harmonic transition-state theory on optB88-vdW//rev-vdW-DF2 predicts that the reaction Mo(PhEt)2* → Mo(cyclo[C(CHCH3)CHCHCHCHCH])(PhEt)* + H* on Mo(321) precovered with 5.4 CO per nm² (1.67 nm² cell, PhEt: ethylbenzene) (remark: the same calculation in rev-vdW-DF2 missed its lab check on clean surfaces' barriers; the barrier may be too low, as DFT didn't follow the whole path; may be too fast, as any rise to the separated fragments isn't counted) has a log10 of the reaction probability per collision from the gas (300 °C, if the layer doesn't block it) of 0.0.

harmonic transition-state theory on RPBE//rev-vdW-DF2 gives the reaction Ru(C6H6)(tmm)* → Ru(C6H6)* + tmm* on Ru(0001) precovered with 10.1 H per nm² (1.59 nm² cell, tmm: trimethylenemethane) (remark: the barrier may be too high, as the path starts above the reactants' lowest state; the search may have missed a lower arrangement of the layer; the path may rise further; any barrier to entering the layer is left out; only an estimate, as no saddle converged; may be too fast, as any rise to the separated fragments isn't counted) a log10 of the reaction probability per collision from the gas (300 °C, if the layer doesn't block it) of -12.0.